Al2PBi (space group I-42d), -3% uniaxial strain along [001] | PBEsol | volume: 25.2 A^3/atom